Calculated properties

Task: estimate the r²SCAN on an unrelaxed geometry taken from a crystal result for gaseous Ni(C4H11NO)(acac)2 (C4H11NO has SMILES CN(C)CCO) (from the crystal with space group P-1, 2 formula units per primitive cell).
Answer: energy of the S = 0 state relative to the S = 1 state 175 kJ/mol